Computed values

- TiTaSi₄ (F222, orthorhombic), neutral Si antisite on the Ta site, 48-atom cell: r²SCAN average displacement of first-nearest-neighbor atoms away from the defect site 0.007 angstrom, largest displacement of a host atom 0.080 angstrom
- Fe₅ZnO₈ (F4̄3m, cubic), neutral Fe vacancy (4-fold site), 28-atom cell: PBEsol average displacement of first-nearest-neighbor atoms away from the defect site 0.305 angstrom, largest displacement of a host atom 0.321 angstrom
- Ga₂PSb (R3m, rhombohedral), neutral Sb vacancy (site 1 of 2), 32-atom cell: PBE average displacement of first-nearest-neighbor atoms away from the defect site -0.280 angstrom, largest displacement of a host atom 0.996 angstrom
- rhombohedral ZnIn₂S₄ (R3m, rhombohedral), neutral Zn antisite on the In site (4-fold site), 28-atom cell: r2SCAN+D3(BJ) average displacement of first-nearest-neighbor atoms away from the defect site -0.137 angstrom, largest displacement of a host atom 0.203 angstrom
- Hf3TiO8 (Fmm2), neutral O vacancy (4-fold site), 24-atom cell: PBE (remark: doubtful: the result may have an error that comes from the set-up or the analysis) average displacement of first-nearest-neighbor atoms away from the defect site -0.140 angstrom
- Pb₃CdSSe₃ (R3m, rhombohedral), neutral Pb antisite on the Cd site, 32-atom cell: r²SCAN average displacement of first-nearest-neighbor atoms away from the defect site 0.125 angstrom, largest displacement of a host atom 0.128 angstrom
- NbWSSe₃ (P3m1, trigonal), neutral Nb antisite on the W site, 24-atom cell: rev-vdW-DF2 average displacement of first-nearest-neighbor atoms away from the defect site 0.031 angstrom, largest displacement of a host atom 0.033 angstrom
- IrPtSi2 (P21/m), neutral Si-on-Ir antisite, 32-atom cell: PBE average displacement of first-nearest-neighbor atoms away from the defect site 0.000 angstrom, largest displacement of a host atom 0.207 angstrom
- lithium niobite (LiNbO₂), neutral Nb vacancy, 32-atom cell: r²SCAN average displacement of first-nearest-neighbor atoms away from the defect site 0.053 angstrom, largest displacement of a host atom 0.111 angstrom
- AlCu (R3̄m, rhombohedral), neutral Cu antisite on the Al site, 32-atom cell: PBE average displacement of first-nearest-neighbor atoms away from the defect site -0.019 angstrom, largest displacement of a host atom 0.053 angstrom
- LaYNb2O8 (C2), neutral Nb vacancy (site 2 of 2), 24-atom cell: r²SCAN average displacement of first-nearest-neighbor atoms away from the defect site -0.515 angstrom, largest displacement of a host atom 1.889 angstrom
- Ge₃Si₃N₈ (P3, trigonal), neutral N vacancy (site 3 of 8), 28-atom cell: PBEsol average displacement of first-nearest-neighbor atoms away from the defect site -0.053 angstrom, largest displacement of a host atom 0.082 angstrom
- MoSeS (P3̄m1, trigonal), neutral Mo antisite on the S site, under +3.6% of biaxial strain in the (0001) plane (on the ordered crystal's own axes), 24-atom cell: rev-vdW-DF2 average displacement of first-nearest-neighbor atoms away from the defect site -0.198 angstrom
- Nb₂AsP (Imm2, orthorhombic), neutral P vacancy, 36-atom cell: PBE average displacement of first-nearest-neighbor atoms away from the defect site 0.022 angstrom, largest displacement of a host atom 0.059 angstrom
- Ru₃Ni (P6̄m2, hexagonal), neutral Ru antisite on the Ni site, under +1% of biaxial strain in the (0001) plane, 36-atom cell: PBE average displacement of first-nearest-neighbor atoms away from the defect site 0.008 angstrom, largest displacement of a host atom 0.018 angstrom
- Ga₄PAsSb₂ (P1, triclinic), neutral Ga antisite on the Sb site (site 1 of 2), 32-atom cell: r²SCAN average displacement of first-nearest-neighbor atoms away from the defect site -0.163 angstrom, largest displacement of a host atom 0.208 angstrom
- trirutile Ta₂VO₆, neutral vanadium antisite on the Ta site, 36-atom cell: PBE average displacement of first-nearest-neighbor atoms away from the defect site 0.031 angstrom, largest displacement of a host atom 0.143 angstrom
- SnPtS4 (Imma), neutral Sn-on-Pt antisite, 24-atom cell: PBEsol average displacement of first-nearest-neighbor atoms away from the defect site 0.182 angstrom, largest displacement of a host atom 0.202 angstrom
- GaAlSb2 (P3m1), neutral Ga-on-Sb antisite (site 6 of 6), 36-atom cell: LDA average displacement of first-nearest-neighbor atoms away from the defect site -0.173 angstrom, largest displacement of a host atom 0.177 angstrom
- Al₄P₃As (R3m, rhombohedral), neutral P vacancy (site 2 of 6), 48-atom cell: PBEsol average displacement of first-nearest-neighbor atoms away from the defect site -0.230 angstrom, largest displacement of a host atom 0.410 angstrom
- TiTaNb3Ru5 (Pm), neutral Ru vacancy (site 4 of 5), 30-atom cell: PBE average displacement of first-nearest-neighbor atoms away from the defect site -0.013 angstrom, largest displacement of a host atom 0.366 angstrom
- GeSi₂N₄ (Pm, monoclinic), neutral Si vacancy (site 3 of 4), 28-atom cell: PBEsol average displacement of first-nearest-neighbor atoms away from the defect site 0.117 angstrom, largest displacement of a host atom 0.166 angstrom
- Ti₃Ta₃C₄N₂ (P4mm, tetragonal), neutral C vacancy (site 3 of 4), 48-atom cell: PBE average displacement of first-nearest-neighbor atoms away from the defect site 0.090 angstrom, largest displacement of a host atom 0.127 angstrom
- Ga₄Al₃Sb₇ (Cm, monoclinic), neutral Sb vacancy (site 4 of 7), 42-atom cell: PBEsol average displacement of first-nearest-neighbor atoms away from the defect site -0.432 angstrom, largest displacement of a host atom 0.767 angstrom
- Ti₂TaNbAl₁₂ (Pmmm, orthorhombic), neutral Ta antisite on the Ti site, 32-atom cell: r²SCAN average displacement of first-nearest-neighbor atoms away from the defect site 0.008 angstrom, largest displacement of a host atom 0.018 angstrom
- cubic Laves phase SrPt₂, neutral Sr vacancy, 24-atom cell: r²SCAN average displacement of first-nearest-neighbor atoms away from the defect site -0.044 angstrom, largest displacement of a host atom 0.340 angstrom
- InAuAl₂P₄ (Pmm2, orthorhombic), neutral P antisite on the Au site, 32-atom cell: PBEsol average displacement of first-nearest-neighbor atoms away from the defect site -0.149 angstrom, largest displacement of a host atom 0.205 angstrom
- TiCrC₂ (R3̄m, rhombohedral), neutral Ti antisite on the Cr site, 28-atom cell: PBEsol average displacement of first-nearest-neighbor atoms away from the defect site 0.041 angstrom, largest displacement of a host atom 0.043 angstrom
- Mo4S6TeSe (Cm), neutral Se-on-S antisite (site 4 of 6), 24-atom cell: r2SCAN+D3(BJ) average displacement of first-nearest-neighbor atoms away from the defect site 0.026 angstrom, largest displacement of a host atom 0.027 angstrom
- CdZnSe₂ (Pmc2₁, orthorhombic), neutral Se vacancy (site 2 of 2), 32-atom cell: PBE average displacement of first-nearest-neighbor atoms away from the defect site -0.078 angstrom, largest displacement of a host atom 0.727 angstrom
- Hf₅ZrN₆ (P2/m, monoclinic), neutral N vacancy (site 4 of 4), 24-atom cell: PBEsol average displacement of first-nearest-neighbor atoms away from the defect site 0.038 angstrom, largest displacement of a host atom 0.051 angstrom
- Hf2Ge (I4/mcm), neutral Hf vacancy, 24-atom cell: PBEsol average displacement of first-nearest-neighbor atoms away from the defect site -0.005 angstrom, largest displacement of a host atom 0.178 angstrom